When NbCo2Al [P4/mmm] is calculated with MACE-MPA-0 (machine-learned potential), the lowest zone-centre optic mode frequency (negative when imaginary) is 129.0 cm-1.

When a sheet of NbS2 is calculated with GGA-PBE, the D(E) averaged from about 0.2 eV below to about 0.2 eV above EF is 0.889 states/eV per atom and the average in-plane Young's modulus Y2D is 87.81 N/m.

We ran PET-OMat-S (machine-learned potential) on AuBiInNi3 [P3m1] and found that its cell volume per atom is 16.0 Å^3/atom.

When MoSe8V2W [P-6m2] (with the lattice vectors of V2WMoS8) is calculated with rev-vdW-DF2, the D(E) averaged from about 0.4 eV below to about 0.4 eV above EF is 0.399 states/eV per atom, the near-EF spin polarization is -6.52 % and the maximum local spin moment is 0.389 μB.